Sc2In2BN5 (R3m), at 20 GPa by GGA-PBEsol => unit-cell parameter a 3.048 Å, c 36.50 Å, ρ 6.790 g/cm3, average nearest-neighbour interatomic distance 2.107 Å, mean B-site bond distance (CN = 6) 1.971 Å